First-principles data

| Crystal | Space group | Case | Functional | Result |
|---|---|---|---|---|
| FeB-type manganese monoboride | - | - | PET-OMat-S (machine-learned potential) | minimum optical phonon frequency ω_min at the Γ point (imaginary modes negative) 227.8 cm⁻¹ |
| Rh5Au | P4/mmm | on the lattice of Pt5Au | DFT-HSE06 | minimum optical phonon frequency ω_min at the Γ point (imaginary modes negative) 63.97 cm⁻¹ |
| Cu₂GaBiO₆ | R3, #146 | - | SevenNet-0 (machine-learned potential) | minimum optical phonon frequency ω_min at the Γ point (imaginary modes negative) 91.72 cm⁻¹ |
| Pb₂Fe₂OS₂F₂ | I4/mmm, #139 | - | PET-OMat-S (machine-learned potential) | minimum optical phonon frequency ω_min at the Γ point (imaginary modes negative) 33.05 cm⁻¹ |
| Cu3Au-type TiIr₃ | - | at 5 GPa | DFT-PBEsol | minimum optical phonon frequency ω_min at the Γ point (imaginary modes negative) 138.4 cm⁻¹ |
| TaVSi | Imma | - | DFT-PBEsol | minimum optical phonon frequency ω_min at the Γ point (imaginary modes negative) 139.4 cm⁻¹; electron-phonon coupling constant λ 0.386; electron mean free path λ (300 K) 3.934 nm |
| KAgPtF₆ | P312, #149 | on the lattice of RbAgPtF6 | DFT-PBEsol | minimum optical phonon frequency ω_min at the Γ point (imaginary modes negative) 37.77 cm⁻¹; direction-averaged optical dielectric constant 2.359; isotropically averaged refractive index n(λ → ∞) 1.536; birefringence Δn (ne − no) -0.174 |
| LiBa₂AgP₂ | P6̄m2, #187 | - | PET-MAD-S 1.6 (machine-learned potential) | minimum optical phonon frequency ω_min at the Γ point (imaginary modes negative) 68.52 cm⁻¹ |
| W₃MoS₄Te₄ | P3m1, #156 | -3% biaxial strain in the (0001) plane, other dimensions held | PET-OMAD-S+D3(BJ) (machine-learned potential) | minimum optical phonon frequency ω_min at the Γ point (imaginary modes negative) 23.67 cm⁻¹ |
| ZnAl₂GeN₄ | Pm, #6 | - | DFT-PBEsol | minimum optical phonon frequency ω_min at the Γ point (imaginary modes negative) 136.3 cm⁻¹ |
| TiPtS₂Se₂ | P3̄m1, #164 | at 6 GPa | BEEF-vdW | minimum optical phonon frequency ω_min at the Γ point (imaginary modes negative) 49.58 cm⁻¹ |
| Sc₃IrRh₂Ga₃ | P6̄2m, #189 | - | PET-OMAD-S (machine-learned potential) | minimum optical phonon frequency ω_min at the Γ point (imaginary modes negative) 91.38 cm⁻¹ |